Computed values

Formula  Space group  Functional  Remark  Formation energy referenced to the Amm2 phases of Ga<sub>3</sub>AlSb<sub>4</sub> and Ga<sub>3</sub>AlAs<sub>4</sub> [meV per atom]
Ga<sub>3</sub>AlSb<sub>3</sub>As  Amm2  LDA  doubtful: it includes the strain energy of another functional's geometry  38.37